| Compound | Symmetry | System | Functional | Remark | Mean electron mass [electron masses] | measured |
|---|---|---|---|---|---|---|
| SnSSe | P3m1 | under biaxial strain of -1.6% in the (0001) plane | PBE+D3(BJ) | doubtful: the gap is so narrow that the bands may be inverted | 0.30 | - |
| HZO | P-4m2 | under biaxial strain of -0.8% in the (001) plane | DFT (LDA) | - | 0.85 | - |
| Cd4HgTe5 | Imm2 | +1.5% strain along the [100] axis, no transverse cell relaxation | DFT (r2SCAN) | - | 0.06 | - |
| KInSe2 | I-42d | under biaxial strain of -2% in the (001) plane | PBEsol+D3(BJ) | - | 0.28 | - |
| MgGeO3 | R32 | +1.6% biaxial strain in the (11-20) plane | PBEsol+D3(BJ) | - | 0.30 | - |
| stannic oxide | P6222 | - | DFT-PBE | - | 0.40 | SnO2 (P42/mnm): electron mass 0.3 m_e (density-of-states) |
| Hf3Si3N8 | Imm2 | - | GLLB-SC | - | 0.56 | - |
| lithium digermanate | Ccc2 | same cell size and shape as Li2Si2O5 | DFT-PBEsol | - | 0.50 | - |
| tellurium dibromide | P42/mnm | - | r2SCAN+D4 | - | 0.48 | - |
| 3R-molybdenum(IV) sulfide | - | +2.4% strain along the [11-20] axis, no transverse cell relaxation | non-SCC DFTB+LJ (tight binding) | doubtful | 0.84 | MoS2 (P63/mmc): electron mass 0.85 m_e (approximate, electron-doped surface layer, density of order 1e13 cm-2, ARPES) |
| MgZnSn2O6 | R3 | -0.75% biaxial strain in the (0001) plane | DFT-PBEsol | - | 0.24 | - |
| Ag2FCl | P4/mmm | - | PBE+D3(BJ) | doubtful: the gap is so narrow that the bands may be inverted | 0.33 | - |